crystal  symmetry  system  theory  result
LaYOs4  F-43m  neutral La vacancy, 48-atom cell  HSE  density of states within about 0.4 eV of the Fermi level 0.811 states/eV per atom
InGeGaTe₃  Fmm2  -  r²SCAN  density of states within about 0.4 eV of the Fermi level 0.333 states/eV per atom
Ni₅Mo  Cmmm  Pd atom occupying a Ni lattice site (Pd_{Ni}) (site 3 of 3), 1 out of 30  HSE03  density of states within about 0.4 eV of the Fermi level 0.664 states/eV per atom
La2AlSi  Pmc21  neutral La vacancy (15-fold site), 32-atom cell  HISS  density of states within about 0.4 eV of the Fermi level 0.651 states/eV per atom
Al₂Ta₃Zr₃C₄  P3m1  Zn atom occupying an Al lattice site (Zn_{Al}) (next to 6 Al, 3 Ta and 3 Zr), 1 out of 6  r²SCAN  density of states within about 0.4 eV of the Fermi level 0.321 states/eV per atom
Ge₂SbSe₃  P-1  neutral interstitial Sb (Sbᵢ), 36-atom simulation cell  r²SCAN  density of states within about 0.4 eV of the Fermi level 0.161 states/eV per atom
Nb₅Si₂P  Fmmm  Ge atom occupying a Si lattice site (Ge_{Si}), 1 out of 8  r2SCAN+rVV10  density of states within about 0.4 eV of the Fermi level 0.485 states/eV per atom
TaVCSe₂  -  Br atom occupying a Se lattice site (Br_{Se}) (next to 3 Ta) in a sheet, 5.56% Br-doped  r²SCAN  density of states within about 0.4 eV of the Fermi level 0.310 states/eV per atom
Nb₄B₂SnAs  P-6m2  vanadium atom occupying a Nb lattice site (site 1 of 2), 1 out of 16  HSEsol  density of states within about 0.4 eV of the Fermi level 0.277 states/eV per atom
CrW₈  I4/mmm  neutral W-site vacancy (V_{W}) (14-fold site), 27-atom simulation cell  HISS  density of states within about 0.4 eV of the Fermi level 0.374 states/eV per atom
Al₃CoRh₂  P4/mmm  -  DFT-LDA  density of states within about 0.4 eV of the Fermi level 0.332 states/eV per atom; largest spin moment on one atom 0.000 μB
VWTa₂S₈  P3m1  As atom occupying a S lattice site (As_{S}) (site 6 of 8), 1 out of 24  rVV10  density of states within about 0.4 eV of the Fermi level 0.564 states/eV per atom; spin polarisation near the Fermi level -7.97 %; net spin moment of the cell 2.957 μB; largest spin moment on one atom 0.888 μB